Q: What does r²SCAN+U give for bismuth iron gallium oxide (Bi₂Fe₂Ga₂O₉) (Pbam)?
A: The magnetic moment per atom is 0.00 μB/atom.

Task: estimate the r²SCAN+U+rVV10 result for lead manganese tin chloride (PbMnSn₂Cl₈) (P1̄).
Answer: magnetic moment per atom 0.00 μB/atom

Q: What does r²SCAN+rVV10 give for rubidium plutonium chloride (Rb₂PuCl₆) (P6₃mc)?
A: The magnetic moment per atom is 0.44 μB/atom.

Task: estimate the r²SCAN+U+rVV10 result for cesium lead copper chloride (Cs₃Pb₂CuCl₉) (C2/m).
Answer: magnetic moment per atom 0.00 μB/atom

Q: What does r²SCAN give for HfMnAu6 (C2/m)?
A: The magnetic moment per atom is 0.56 μB/atom.

Q: What does r²SCAN give for intermetallic V₁₂Pt₃Al (Pmmm)?
A: The magnetic moment per atom is 0.00 μB/atom.

Q: What does r²SCAN give for intermetallic V₄Mn₃Ga (Pmmm)?
A: The magnetic moment per atom is 0.13 μB/atom.

Q: What does r²SCAN+U give for barium copper iron fluoride (BaCuFeF₇) (Cc)?
A: The magnetic moment per atom is 0.00 μB/atom.